Simulation summary

Formula & System & Method & Remark & Isotropic hyperfine parameter a for zirconium-91 [MHz] \\
\hline
monoclinic zirconia & Si substitutional on Zr next to a Si substitutional on Zr, charge -1, spin 1/2, about C1 symmetry, nucleus: Zr with 7 O at 2.02 to 2.29 Å, 3.26 Å from the atom with the most spin & DD-PBE0 on HSE06 geometries & hardly checked against measurements for such a metal; this charge is never the stable one; much of the isotropic part may be the PAW potential's error; the isotropic part is numerically unsure by about 3 MHz; the orbital term is left out, and may be large; the isotropic part lacks core polarization & 21.9 \\